DFT results

## Ba4BiAs3O10 [P1]
PBEsol results
softest optical mode frequency at q = 0 (negative if unstable): 40.31 1/cm
relative permittivity ε_r (electronic contribution, averaged over directions): 4.574
polarization-averaged long-wavelength refractive index: 2.139

## lithium hafnium nitride Li2HfN2 [P-3m1, #164]
r2SCAN0 results
calculated E_g^dir: 4.922 eV

## GaAl7C2O8 [Cm, #8]
PBEsol results
remark: doubtful
hole conductivity effective mass (directional harmonic mean): 5.746 m_e

## LiAg2In3O6 [C2/m]
HSE06 results
calculated E_g^dir: 2.031 eV